Computed values

According to PBEsol on r²SCAN+rVV10 geometries, a slab model of the tetragonal Hf₀.₅Zr₀.₅O₂ (100) surface (P42/nmc, free-standing, 8 cation layers) (orientation given in the axes of a 3.6 × 3.6 × 5.2 Å cell, Hf planes alternating with Zr planes, 1 H₂O per surface, in-plane cell area 37 Å²) (remark: not checked against measurements; it may have no barrier to the lower form; sensitive to the arrangement of H; only metastable) has a vacuum-level difference ΔE_vac between the two sides (absolute value) of 0.00 eV.
At the PBEsol on r²SCAN+rVV10 geometries level, a free-standing (010) film of 3 cation layers cut from polar orthorhombic (Pca21) HfO2 (polar axis c, bare) (remark: not checked against measurements; it may have no barrier to the lower form; only metastable) shows a vacuum-level difference ΔE_vac between the two sides (absolute value) of 0.22 eV.
At the PBEsol on r²SCAN+rVV10 geometries level, an isolated slab of 4 cation layers cleaved from bulk rutile GeO₂ (P42/mnm) along the (110) plane (2×1 lateral supercell (A = 36 Å²), top and bottom surfaces each carrying 2 NH₃) (remark: not checked against measurements; sensitive to the arrangement of H) shows a vacuum-level difference ΔE_vac between the two sides (absolute value) of 0.00 eV.
According to LDA on r²SCAN+rVV10 geometries, a free-standing θ-Al₂O₃(2̄01) slab (C2/m) with 6 cation layers (indexing cell 11.8 × 2.9 × 5.6 Å, surface cell 2×1, H₂O coverage per face: 2 per 41 Å²) (remark: not checked against measurements; sensitive to the arrangement of H) has a vacuum-level difference ΔE_vac between the two sides (absolute value) of 0.01 eV.
According to PBEsol on r²SCAN+rVV10 geometries, a free-standing (111) slab of nonpolar orthorhombic (Pbcn) ZrO₂ with 5 cation layers (indexed in a 5.0 × 5.6 × 5.2 Å basis, double-sided HF adsorption, 1 per side per 48 Å² cell) (remark: not checked against measurements; the Pbcn crystal isn't quite a minimum; it may have no barrier to the lower form; sensitive to the arrangement of H; only metastable) has a vacuum-level difference ΔE_vac between the two sides (absolute value) of 0.52 eV.
At the PBEsol on r²SCAN+rVV10 geometries level, an unsupported (101̄1)-oriented slab of 6 cation layers from the P-3m1 hexagonal polymorph of La₂O₃ (indexing cell 3.9 × 3.9 × 6.1 Å, surface cell 2×1, H₂O coverage per face: 5 per 55 Å²) (remark: not checked against measurements; sensitive to the arrangement of H) shows a vacuum-level difference ΔE_vac between the two sides (absolute value) of 0.01 eV.
According to r²SCAN on r²SCAN+rVV10 geometries, a free-standing (110) film of 10 cation layers cut from rock salt (Fm-3m) AlN (2×2 cell, with 2 HF taken up on each face per 46 Å² cell) (remark: not checked against measurements; sensitive to the arrangement of H) has a vacuum-level difference ΔE_vac between the two sides (absolute value) of 0.00 eV.